Simulation summary

Ac2O4Ra [Cmcm] | DFT-HSE06 | theoretical band gap: 4.0 eV
CdCs2I6Sr [P2_1/c], (010) facet, another cut | r2SCAN+rVV10 | surface formation energy: 0.3 J/m^2